Computed values

When BaRhF6 in R-3m is calculated with r2SCAN, the dE_g/dP is -11.2 meV/GPa, the computed change in band gap per unit volumetric strain is 0.64 eV, the computed V(∂E_g^dir/∂V) is 0.64 eV, the logarithmic volume derivative of the magnetic moment is 0.07 and the bulk modulus of elasticity is 57.3 GPa. When Ca4Al5 in P63/mmc is calculated with r2SCAN, the nearest-neighbour Al–Al distance is 2.73 Å and the Ca–Al nearest-neighbor distance is 3.12 Å. We ran r2SCAN on La4Zn3 in R-3m and found that its L* (CIELAB colour) is 81, its CIELAB a* (+ red, − green) is 0.00, its b* value is -3 and its C*_ab is 3. When KSrTiBr6 in Cc is calculated with r²SCAN+U+rVV10, the Ti local moment is 0.88 μB. When Rb3PuF6 in P21/c is calculated with r²SCAN+U, the average QTAIM charge of Rb is 0.91 e, the average QTAIM charge of Pu is 2.27 e and the average QTAIM charge of F is -0.83 e. When MgZn2BeO4 in I-42m is calculated with r2SCAN, the bulk elastic modulus is 158 GPa. When CdH4 in P1 is calculated with r²SCAN+rVV10, the enthalpy of formation is 0.07 eV per atom. We ran r²SCAN shifted to the HSE06 gap on SrCuCrS3 in P21/m and found that its computed absorption edge offset above E_g is 0.16 eV, its direct optical absorption onset E_onset at 10 μm⁻¹ is 2.53 eV, its coefficient of direct absorption for 589 nm light is 3.5 per μm and its limiting efficiency of a 0.5-micrometre-thick solar cell based on the direct absorption spectrum is 24.6 %. When Ag2PHSe4 in P1 is calculated with HSE06, the computed minimum vertical gap between the valence and conduction bands is 2.09 eV and the computed fundamental gap including spin–orbit effects is 1.95 eV. When Pd3Pt4Zn2 in C2/m is calculated with r2SCAN, the avg. Bader vol. (Pd) is 14.9 Å^3, the avg. Bader vol. (Pt) is 16.6 Å^3 and the avg. Bader vol. (Zn) is 10.8 Å^3. We ran r2SCAN on Mn7GaN2 in P4/mmm and found that its modulus of rigidity (G) is 78.8 GPa, its Young modulus is 194 GPa, its Poisson's ratio (μ) is 0.23, its ρ_calc is 6.43 g/cm^3, its bulk modulus of elasticity is 120 GPa and its universal anisotropic index is 0.18. We ran HSE06 on YAuSi in P-6m2 and found that its computed band gap is 0.00 eV. When La2IrAgZn in P21/m is calculated with r2SCAN, the EFG tensor eigenvalue V_zz for Ag is 7.80 ×10²¹ V/m², the (V_xx − V_yy)/V_zz at the Ag site is 0.44, the EFG tensor eigenvalue V_zz for Zn is -6.29 ×10²¹ V/m², the (V_xx − V_yy)/V_zz at the Zn site is 0.13, the size of the Zn NMR quadrupolar coupling C_Q is 18.6 MHz and the highest Zn NQR frequency is 5.55 MHz. When Mn3(P2O7)2 in P-1 is calculated with r²SCAN+U, the paramagnetic Curie temperature θ_p is 303 K. When Mg6PtIn2 in P-62m is calculated with r2SCAN, the computed band gap is 0.00 eV. When ordered W0.2Mo0.8 in I4/m is calculated with r2SCAN, the N(E_F) with SOC is 0.51 per eV per atom. We ran r²SCAN+rVV10 shifted to the HSE06 gap on Rb4HCl2F in P2/m and found that its zero-frequency electronic refractive index is 1.55, its electronic part of the relative permittivity (ε_el) is 2.41, its real part of the complex refractive index at 589 nm is 1.57, its optical anisotropy Δn in the long-wavelength limit is 0.008, its 589 nm birefringence is 0.009 and its Abbe number is 39. When Zr3NiSb7 in Pnma is calculated with r2SCAN, the enthalpy of formation is -0.56 eV per atom. When BaSrBiInO6 in F-43m is calculated with r2SCAN, the average QTAIM charge of Ba is 1.59 e, the average QTAIM charge of Sr is 1.66 e, the average QTAIM charge of Bi is 2.65 e, the average QTAIM charge of In is 2.03 e and the average QTAIM charge of O is -1.32 e. When TiFeGe2 in P4/nmm is calculated with r2SCAN, the number of 3d electrons per titanium atom in filled states is 3.0, the centroid of the occupied Ti 3d PDOS (E_F = 0) is -1.83 eV, the number of 3d electrons per iron atom in filled states is 6.7, the centroid of the occupied Fe 3d PDOS (E_F = 0) is -2.89 eV, the number of 4s electrons per germanium atom in filled states is 1.4 and the centroid of the occupied Ge 4s PDOS (E_F = 0) is -8.91 eV. We ran r2SCAN on Sr2MnRh3As4 in P-4m2 and found that its bulk elastic modulus is 100 GPa. We ran r²SCAN+rVV10 on La6PtTe5 in C2/m and found that its N(E_F) with SOC is 0.50 per eV per atom. We ran r2SCAN on Y3Ir2Ge3 in Cmcm and found that its N(E_F) with SOC is 0.38 per eV per atom. We ran r²SCAN shifted to the HSE06 gap on Ca2LaTaO6 in C2/m and found that its refractive index n_b at 589 nm is 2.00, its n (λ = 589 nm, E at 13° to a) is 2.00 and its refractive index at 589 nm at 46° to the c axis is 2.04.